According to MACE-MPA-0 (machine-learned potential), RuWN2 (P4/mmm) has a lowest q = 0 optical phonon frequency ν_opt (minus sign if imaginary) of -391.5 1/cm.

At the GLLB-SC level, ordered ZnSn0.5Si0.5O3 (R3, #146) shows a harmonic mean of the directional hole effective masses of 2.663 mₑ.